Within rev-vdW-DF2, Ni_Al in γ-TiAl(110) (Al termination, depth 2.7 Å) (indexing convention: 4 atoms per unit cell) is found to have a height of Ni above the clean surface's top atoms of -2.82 Å, a displacement of Ni from the lattice site of 0.09 Å, a distance from Ni to the nearest Al of 2.65 Å, a distance from Ni to the nearest Ti of 2.79 Å, a Bader charge of Ni of -1.38 e and a largest displacement of a host atom of 0.15 Å.
Ni in place of one Ru atom 2.2 Å below the Ru/Si-terminated CsCl-type RuSi(110) surface was studied in rev-vdW-DF2, where its height of Ni above the clean surface's top atoms equals -2.25 Å, its displacement of Ni from the lattice site equals 0.04 Å, its distance from Ni to the nearest Si equals 2.46 Å, its distance from Ni to the nearest Ru equals 2.82 Å, its Bader charge of Ni equals -0.18 e and its largest displacement of a host atom equals 0.12 Å.
Ni in place of one Co atom in the top plane of the Co/Si-terminated CoSi2(110) surface was studied in rev-vdW-DF2, where its height of Ni above the clean surface's top atoms equals 0.02 Å, its displacement of Ni from the lattice site equals 0.03 Å, its distance from Ni to the nearest Si equals 2.32 Å, its Bader charge of Ni equals -0.69 e and its largest displacement of a host atom equals 0.08 Å.